Q: What does GGA-PBEsol give for CaCu2Al (space group P63/mmc, #194) (remark: doubtful)?
A: The near-Fermi-level density of states (DOS, window half-width ≈ 0.4 eV) is 0.464 states/eV per atom.

Task: estimate the GGA-PBEsol result for TaNb4Mo5 (110) (space group P4/mmm, #123) (6.8 Å thick).
Answer: surface energy γ 2.99 J/m2

Task: estimate the HSE result for Pd2CoCuO4 (space group P2/m, #10).
Answer: total magnetic moment per atom 0.25 μB per atom

Task: estimate the AK13 result for B at the Zn position in spinel zinc gallate (site fraction 1/8).
Answer: calculated max. energy gap near EF 3.571 eV and calculated HOMO-LUMO gap 0.000 eV

Q: What does r²SCAN give for AsP3 (space group R3, #146)?
A: The modulus of rigidity (Hill average) is 24.14 GPa, the polycrystalline Young's modulus (Hill) is 61.16 GPa, the single-crystal elastic constant C11 is 78.86 GPa, the single-crystal elastic constant C12 is 27.73 GPa, the single-crystal elastic constant C13 is 31.48 GPa and the single-crystal elastic constant C33 is 57.63 GPa.

Q: What does HSE give for Pd-site Li (Li_Pd) in delta-Pd2Al3 (on 1 of 18 sublattice sites)?
A: The near-Fermi-level density of states (DOS, window half-width ≈ 0.4 eV) is 0.209 states/eV per atom.

Task: estimate the HSE06+BSE result for an ultrathin sheet of Sc2CF2 (space group R-3m, #166) (1-layer).
Answer: lowest direct exciton binding energy 0.842 eV and lowest bright exciton energy 1.499 eV

Task: estimate the HSE result for Ge-site In (In_Ge) (next to 1 Ge, 3 Rh and 5 Y) in Y3RhGe3 (space group P-1, #2) (on 1 of 12 sublattice sites).
Answer: near-Fermi-level density of states (DOS, window half-width ≈ 0.4 eV) 0.473 states/eV per atom

Task: estimate the r²SCAN result for MgZn2P2 (space group P-3m1, #164).
Answer: formation energy per atom -0.48 eV per atom

Q: What does HSE give for Nb2WTiO8 (100) (space group Cmmm, #65) (10.2 Å thick)?
A: The near-Fermi-level density of states (DOS, window half-width ≈ 0.2 eV) is 0.237 states/eV per atom.

Task: estimate the HSE result for a neutral vacancy on the Pb sublattice (V_Pb) (site 3 of 3) in Pb5Sn2S7 (space group P-1, #2) (28-atom simulation cell).
Answer: calculated max. energy gap near EF 0.403 eV and calculated HOMO-LUMO gap 0.000 eV

Task: estimate the DFT-LDA result for Mn-site Cu (Cu_Mn) in MnRh2S4 (space group I41/amd, #141) (on 1 of 4 sublattice sites).
Answer: M_tot per cell 4 μB and maximum spin magnetic moment on a single atom 4.048 μB

Q: What does HISS give for an ultrathin sheet of Hf3PtSe8 (space group C2/m, #12) (1-layer)?
A: The calculated Eg^dir is 1.565 eV.

Q: What does r²SCAN give for HfMoSn2Se8 (space group C2/m, #12) (remark: not the ground state)?
A: The near-Fermi-level density of states (DOS, window half-width ≈ 0.4 eV) is 0.372 states/eV per atom, the spin polarisation of the electronic states near the Fermi level is 41.42 % and the maximum spin magnetic moment on a single atom is 1.620 μB.

Task: estimate the GGA-PBEsol result for TeSe5 (100) (space group C2, #5) (10.5 Å thick).
Answer: VBM depth below vacuum 5.71 eV

Task: estimate the PET-MAD-S 1.6 (machine-learned potential) result for Sn2Ge3Te5 (space group Cm).
Answer: formation energy per atom -0.12 eV per atom